| Compound | Space group | Functional | Pugh ratio (K/G) | vl [km/s] | Transverse wave speed cT [km/s] | Mean sound velocity vm [km/s] | TD [K] | Minimum lattice contribution to the thermal conductivity [W/(m K)] |
|---|---|---|---|---|---|---|---|---|
| trigonal Ba3ZnSb2O9 | #164 | r2SCAN | 1.81 | 5.89 | 3.32 | 3.70 | 460 | 1.2 |